NbIr2Al (space group Fm-3m, no. 225)
functional: PET-OMat-S (machine-learned potential)
volume: 15.6 Å^3/atom

KNaMnH6 (space group P42/mmc, no. 131)
functional: DSH
net spin moment: 0.33 μ_B/atom

In4SbAs3Ge4S4 (space group R3m, no. 160)
functional: PET-OMat-S (machine-learned potential)
enthalpy of formation: -0.14 eV/atom

Y2ScBiS6 (space group C2/m, no. 12), lattice parameters set to Y2LuScS6 values
functional: AK13
mh* (harmonic average over directions): 0.863 m0

TiSn3O8 (space group Immm), +1% biaxial strain in the (001) plane
functional: DFT (PBEsol)
volume: 12.0 Å^3/atom

FeCo2Ni (space group P4/mmm, no. 123)
functional: DFT (PBEsol)
near-Fermi-level density of states (DOS, window half-width ≈ 0.2 eV): 0.933 states/eV per atom
Fermi-surface average of vF: 3.263 10⁵ m/s
spin polarisation in the vicinity of the Fermi level: -56.00 %
Hill-averaged shear modulus GH: 107.2 GPa
polycrystalline Young's modulus (Hill): 278.4 GPa
single-crystal elastic constant C11: 309.5 GPa

CuMn2Co3O8 (space group R-3m, no. 166)
functional: PBE+U
net spin moment: 0.00 μ_B/atom

Fe2Ru2Pt4Ni5 (space group Cm, no. 8)
functional: PET-OMat-S (machine-learned potential)
bulk elastic modulus: 169 GPa

Sc6O (space group P-31m)
functional: DFT (r2SCAN)
volume: 21.1 Å^3/atom

rutile-type PdF2 (space group P42/mnm), started as Pnnm
functional: hybrid DFT (HSE06)
near-Fermi-level density of states (DOS, window half-width ≈ 0.2 eV): 0.216 states/eV per atom

Ba2Cu2Cd2Te5 (space group C2/m, no. 12)
functional: SevenNet-0 (machine-learned potential)
remark: without LO-TO splitting
highest-frequency Γ mode without LO–TO splitting: 146 1/cm

RaPtCl6 (space group R-3m), +1.5% biaxial strain in the (0001) plane, other dimensions held
functional: SG4
lowest photon energy hν with α ≥ 10 μm⁻¹: 2.428 eV
R(589 nm): 20.71 %
n at 589 nm: 2.664
extinction coefficient κ (λ = 589 nm): 0.119
n at 193 nm: 1.804
extinction coefficient κ (λ = 193 nm): 0.300

ordered BaCoSi0.25Ge0.75 (space group I4mm, no. 107), -0.5% biaxial strain parallel to (001)
functional: DFT (r2SCAN)
cell parameter a: 5.622 Å
lattice parameter c: 20.35 Å
theoretical density: 5.325 g/cm3
average nearest-neighbor distance: 2.615 Å
smallest first-neighbour distance of germanium: 2.323 Å
maximum distance from Ge to its first-shell neighbors: 2.323 Å

Sn4S2OSe3Te2 (space group Pm, no. 6)
functional: r2SCAN+rVV10
remark: doubtful: two programs disagree under rev-vdW-DF2
lattice parameter c: 12.52 Å

TaFe6Ga (space group P4/mmm, no. 123), -3% uniaxial deformation along [001]
functional: DFT (PBEsol)
calculated electronic band gap: 0.00 eV

rhombohedral UCaO4
functional: optB88-vdW
volume: 12.9 Å^3/atom

SbPOCl8 (space group Pnma, no. 62), under 0.5 GPa
functional: PET-OMat-S+D3(BJ) (machine-learned potential)
remark: without LO-TO splitting
highest-frequency Γ mode without LO–TO splitting: 1094 1/cm

Mg2HfPb (space group P4/mmm, no. 123)
functional: hybrid DFT (HSE06)
volume: 21.7 Å^3/atom

V5Tl (space group Cmmm, no. 65)
functional: PET-MAD-S 1.6 (machine-learned potential)
volume: 14.8 Å^3/atom

W2VSe4Te2 (space group P3m1, no. 156), biaxially strained by -3% in the (0001) plane, cell otherwise fixed
functional: PBEsol+DMFT
calculated electronic band gap: 0.00 eV

TlRbSn2O3 (space group R-3m, no. 166)
functional: rSCAN
electron effective mass: 0.42 m0

ordered Ta1.5Nb0.5Mo (space group I4/mmm, no. 139), -0.5% biaxial strain parallel to (001)
functional: SG4
near-Fermi-level density of states (DOS, window half-width ≈ 0.4 eV): 0.973 states/eV per atom
strain energy Es: 1.018 meV/atom
average in-plane stress (tensile positive): -1.688 GPa

LaYNi4Ga2 (space group P-6m2, no. 187), biaxially strained by +3.6% in the (0001) plane, cell otherwise fixed
functional: DFT (PBEsol)
calculated electronic band gap: 0.00 eV

CaPdP (space group P63/mmc, no. 194), +2% biaxial strain parallel to (10-10)
functional: DFT (r2SCAN)
near-Fermi-level density of states (DOS, window half-width ≈ 0.2 eV): 0.547 states/eV per atom
strain energy Es: 6.810 meV/atom
average in-plane stress (tensile positive): 2.749 GPa